DFT results

monoclinic NbMg<sub>2</sub>N<sub>3</sub> (space group C2/c, no. 15), antisite Nb on the Mg sublattice, growth conditions giving the lowest defect formation energy; r2SCAN with HSE06 band edges (remark: further charges may be stable); formation energy with Fermi level in mid gap: -0.47 eV
tetragonal PtIr<sub>2</sub>Ni (space group I-4m2, no. 119); r²SCAN; Curie Weiss temperature: 147 K